Computed values

vdW-DF-C09 run on cubic Ag7In (Fm-3m, no. 225) finished: minimum optical phonon frequency ω_min at the Γ point (imaginary modes negative) = 68.59 cm^-1
DFT (PBEsol) run on orthorhombic Cs2ZnSi (Cmcm, no. 63) finished: heat of formation = -0.02 eV/atom